Calculated properties

Compound & Case & Method & Remark & ¹⁷O quadrupole coupling constant (C_Q) [MHz] \\
\hline
indium gallium oxide (amorphous, 1 In per 5 Ga) & O atom (bonded to 2 In and 1 Ga at 1.93 to 2.13 Å), sample 7, generated by quenching, no defect introduced & HSE06 on r2SCAN geometries & such values missed their lab check; a learned potential made the glass; the sign means little, as η is near 1 & -5.42 \\